| Crystal | System | Method | Remark | Result |
|---|---|---|---|---|
| F at the Σ11 (113)[1-10] symmetric tilt grain boundary of fcc Cu | one solute atom per 0.85 nm² | GGA-PBEsol | only its sign in r2SCAN was checked against measurements | solute-induced change in the work of separation per solute atom in the Rice-Wang model, lowest-energy site on either fracture surface (negative = embrittling) -2.44 eV |
| S at the coincidence interface of Ir(111) with N-terminated TiN(111) | one solute atom per 1.02 nm², matched at 16:13 surface cells, rotated by 13.9°, TiN strained by 0.8% and 0.8% | r²SCAN | this method missed its lab check; an idealized interface, with no sites tried inside the TiN | Rice-Wang strengthening energy per solute atom (positive = strengthening, negative = embrittling), solute remaining on the Ir surface -2.41 eV; work of separation with solute minus that without, per area (solute on the Ir side of the fracture) -0.38 J/m^2 |